Calculated properties

rock-salt scandium bismuthide was studied in r2SCAN, where its resistivity at 300 K of a square wire 8 nm wide in r2SCAN equals 68.7 μΩ cm. Within r2SCAN, Y2GaSn3 (Amm2) is found to have a resistivity at 300 K of a square wire 8 nm wide in r2SCAN of 33.3 μΩ cm.